Computed values

Within HISS, a substitutional calcium impurity at the hafnium site in monoclinic HfO₂ (P2₁/c) (net spin moment: 1 μB for charge -1, 0 μB for charge -2) (remark: one charge is never the lowest (negative U); such values missed their lab check) is found to have a classical (Franck-Condon) emission energy for radiative electron capture at charge -1 of 3.62 eV. Silver at an interstitial site in alpha-quartz SiO₂ (P3₂21) (net spin moment: 1 μB for charge +2, 0 μB for charge +1) was studied in DFT (r2SCAN) (remark: one charge would lose its carrier to a band; such energies were too low in their lab check), where its classical (Franck-Condon) emission energy for radiative electron capture at charge +2 equals 6.04 eV and its vertical valence-band-to-defect transition energy, initial charge +2 equals 0.57 eV. Within hybrid DFT (HSE06), C on O's site in beta-Ga2O3 (C2/m) (on the O site with 3 Ga neighbours at a mean 1.91 Å, net spin 0 μB at charge +2 and 1 μB at charge +1, in a metastable form at charge +1) (remark: one charge is never the lowest (negative U); such energies were too low in their lab check) is found to have a classical (Franck-Condon) emission energy for radiative electron capture at charge +2 of 0.11 eV and a vertical defect-to-conduction-band transition energy, initial charge +1 of 2.80 eV. A substitutional rhodium impurity at the zirconium site in monoclinic ZrO₂ (P2₁/c) (net spin moment: 0 μB for charge -1, 1 μB for charge -2) was studied in HISS (remark: one charge is never the lowest (negative U); the host also self-traps holes; such values missed their lab check), where its vertical optical emission energy, defect to valence band, charge -2 before capture equals 2.99 eV and its vertical valence-band-to-defect transition energy, initial charge -1 equals 5.89 eV. Within DFT (r2SCAN), In on Ga's site next to a vacancy of N in wurtzite GaN (P63mc) (net spin 0 μB at charge +3 and 1 μB at charge +2) (remark: one charge would lose its carrier to a band; such energies were too low in their lab check) is found to have a classical (Franck-Condon) emission energy for radiative electron capture at charge +3 of 2.08 eV and a vertical valence-band-to-defect transition energy, initial charge +3 of 0.28 eV. Within hybrid DFT (HSE06), a substitutional selenium impurity at the oxygen site in alpha-Al₂O₃ (net spin moment: 0 μB for charge +6, 1 μB for charge +5) (remark: it has rearranged away from the named sites; an unsure charge correction; such energies were too low in their lab check) is found to have a classical (Franck-Condon) emission energy for radiative electron capture at charge +6 of 5.50 eV and a vertical valence-band-to-defect transition energy, initial charge +6 of 2.61 eV. A complex of a carbon vacancy defect and a substitutional chlorine impurity at the carbon site in 4H-SiC (both on k sites of C, spin moment 0 μB in charge state +3 and 1 μB in charge state +2, metastable in charge state +3) was studied in hybrid DFT (HSE06) (remark: such energies were too low in their lab check), where its classical (Franck-Condon) emission energy for radiative electron capture at charge +3 equals 1.53 eV, its vertical defect-to-conduction-band transition energy, initial charge +2 equals 2.74 eV, its vertical optical emission energy, defect to valence band, charge +2 before capture equals 0.40 eV and its vertical valence-band-to-defect transition energy, initial charge +3 equals 1.61 eV. Within DD-r²SCAN, interstitial Si in beta-Si3N4 (P63/m) (net spin 1 μB at charge -1 and 0 μB at charge -2) (remark: such values missed their lab check) is found to have a classical (Franck-Condon) emission energy for radiative electron capture at charge -1 of 0.69 eV, a vertical defect-to-conduction-band transition energy, initial charge -2 of 3.31 eV, a vertical optical emission energy, defect to valence band, charge -2 before capture of 3.65 eV and a vertical valence-band-to-defect transition energy, initial charge -1 of 6.26 eV. Sc on In's site in bixbyite In2O3 (Ia-3) (on the In site with 6 O neighbours at a mean 2.19 Å, net spin 1 μB at charge +1 and 0 μB at charge 0) was studied in hybrid DFT (HSE06) (remark: such energies were too low in their lab check), where its classical (Franck-Condon) emission energy for radiative electron capture at charge +1 equals 1.30 eV. Within DD-r²SCAN, the tin–vacancy pair in Si (net spin moment: 1 μB for charge -1, 0 μB for charge -2) (remark: it has rearranged away from the named sites; such values missed their lab check) is found to have a classical (Franck-Condon) emission energy for radiative electron capture at charge -1 of 0.14 eV, a vertical defect-to-conduction-band transition energy, initial charge -2 of 0.24 eV, a vertical optical emission energy, defect to valence band, charge -2 before capture of 0.90 eV and a vertical valence-band-to-defect transition energy, initial charge -1 of 1.00 eV.